Calculated properties

crystal; space group; system; theory; remark; mean electron mass [m_e]
MgZnGa4Se6Te2; C2; -; vdW-DF-cx; -; 0.14
Sr₆ZrO₈; Fm3̄m; -; r2SCAN; -; 0.53
CaSn₂S₅; Pmmn; two-dimensional crystal, 3 layers; optB88-vdW; -; 0.28
In₂TeSe; P6₃mc; -; r²SCAN+D3(BJ); -; 0.10
InGaSe₃; C2/m; two-dimensional crystal, 1 layer; r²SCAN+D3(BJ); doubtful; 0.28
Ca₂Pd₂TeSeO₁₂; C2; -; PBEsol; -; 2.66
CdI₂; P3̄m1; -; HSE03; -; 0.60
InSb3SeSTe4; Pm; -; r²SCAN+D3(BJ); doubtful; 0.30
SrCaAg₂As₂; P3̄m1; -; HISS; -; 0.06
Rb2HOCl; P21/m; -; PBEsol; -; 0.42
Mg₂Hg₂SeTe₃; Pm; -; PBEsol; -; 0.08
RbCaH₃; Pm3̄m; -; PBEsol; -; 0.48
CsAsH₂; Cm; -; LDA; -; 0.38
AgBi₂O₃F; P2₁/m; -; PBEsol; -; 0.89
In₄SbP₃; P4̄3m; -; r2SCAN; -; 0.04
SrPdF₆; R3̄m; -; HSE06; doubtful; 1.53
PtSnMoS₆; P312; -; r²SCAN+rVV10; doubtful: the gap is so narrow that the bands may be inverted; 0.74
Cs₄CrTe₄; I4̄2m; -; r2SCAN; doubtful; 1.56
Mg₂Cd₃SeSTe₃; C222₁; -; r2SCAN; -; 0.17
LuTeH; P6̄m2; -; r²SCAN+D3(BJ)-ATM+SOC; doubtful; 0.29
Mg₄SeTe₃; Amm2; -; HSE06; -; 0.22
CsRb₂MgBr₅; Immm; -; r²SCAN+SOC; -; 0.37
Cd₃HgS₃Se; Cm; -; r²SCAN+D4; -; 0.10
Ca4BiTe2Br; I4/mmm; -; r2SCAN; doubtful; 0.38
MgCd₄Se₅; Cm; -; vdW-DF-cx; -; 0.10
Pb5SnTe6; C2/m; -; PBEsol; doubtful; 0.12